Simulation summary

Within r2SCAN, the (110) surface of Ti4NiBi2 (I4/mcm) is found to have a surface energy σ of 0.7 J/m². The (103) face of tetragonal Nb5Si2As (I4/mcm) was studied in r²SCAN+rVV10, where its surface energy σ equals 2.6 J/m². The (111) face of tetragonal Nd2CdSb4 (P-4m2) was studied in r²SCAN+rVV10 (remark: perhaps lowered by a distortion), where its surface energy σ equals 0.8 J/m². The (001) face of orthorhombic Mn3Co4Ge6 (Cmm2) was studied in r2SCAN, where its surface energy σ equals 1.3 J/m². Within r2SCAN, the (110) face of monoclinic Bi7FeAl8(BO3)16 (C2) (remark: may be polar) is found to have a surface energy σ of 0.9 J/m². The (331) face of cubic ScTaOs2 (Fm-3m) was studied in r2SCAN, where its surface energy σ equals 3.1 J/m². Within r2SCAN, the (201) face of tetragonal Zr4PtGa (P4/mcc) is found to have a surface energy σ of 1.9 J/m². Within r2SCAN, the (02-27) face of rhombohedral Ba3La4O9 (R3) is found to have a surface energy σ of 0.7 J/m². The (20-1) face of monoclinic Rb2MoO4 was studied in r²SCAN+rVV10, where its surface energy σ equals 0.3 J/m². The (11-1) face of triclinic Mg16Sn8Ge8P31N (P1) was studied in r2SCAN, where its surface energy σ equals 0.8 J/m². The (100) face of monoclinic RbBi4Se7 (C2/m) was studied in r2SCAN (remark: may be polar), where its surface energy σ equals 0.3 J/m². Within r2SCAN, the (001) face of orthorhombic MnFe14Si (Cmmm) is found to have a surface energy σ of 2.2 J/m². Within r2SCAN, the (001) face of tetragonal NdCoGaH (P4/nmm) is found to have a surface energy σ of 1.2 J/m². The (113) face of tetragonal TaMn2Pt9 (P4/mmm) was studied in r2SCAN, where its surface energy σ equals 1.9 J/m². Within r²SCAN+rVV10, the (0001) face of rhombohedral InTe (R3m) is found to have a surface energy σ of 0.1 J/m². Within r2SCAN, the (111) face of CsCl-type NdCd is found to have a surface energy σ of 1.0 J/m². Within r2SCAN, the (011) face of monoclinic SrMg9Ag3 (C2/m) is found to have a surface energy σ of 0.8 J/m². Within r2SCAN, the (131) surface of Ti5Os (Cmmm) is found to have a surface energy σ of 2.2 J/m². The (11-1) face of triclinic NiAsO3 (P1) was studied in r²SCAN+U (remark: may be polar), where its surface energy σ equals 0.9 J/m². The (311) surface of RbAg3Te2 (C2/m) was studied in r2SCAN, where its surface energy σ equals 0.3 J/m². Within r2SCAN, the (10-17) face of rhombohedral CoTiO3 (R-3) is found to have a surface energy σ of 1.0 J/m². Within r2SCAN, the (211) face of orthorhombic Y6InSi2 (Immm) is found to have a surface energy σ of 1.2 J/m². Within r2SCAN, the (01-11) face of trigonal Ni15CuSi24 (P3m1) (spin-paired calculation) is found to have a surface energy σ of 1.8 J/m². Within r2SCAN, the (0001) face of hexagonal CaNbB4 (P6/mmm) is found to have a surface energy σ of 1.7 J/m². The (3-2-12) face of rhombohedral Fe8Ga (R-3) was studied in r2SCAN, where its surface energy σ equals 2.5 J/m². Within r2SCAN, the (10-1) face of monoclinic La2Pt4B (P2_1/m) is found to have a surface energy σ of 1.1 J/m². The (10-2) face of monoclinic PtSnO4 (P2/m) was studied in r2SCAN (remark: may be polar), where its surface energy σ equals 1.6 J/m². The (221) surface of Ti3SbH (Pm-3m) was studied in PBEsol, where its surface energy σ equals 1.7 J/m². The (11-22) face of hexagonal ErAgPb (P-62m) was studied in r2SCAN, where its surface energy σ equals 1.1 J/m². The (101) surface of Co4Pt (I4/m) was studied in r²SCAN+rVV10, where its surface energy σ equals 2.6 J/m². The (100) face of cubic BaPtAs was studied in r2SCAN, where its surface energy σ equals 0.7 J/m². The (21-32) surface of K3I2Br (P-3m1) was studied in r²SCAN+rVV10, where its surface energy σ equals 0.2 J/m².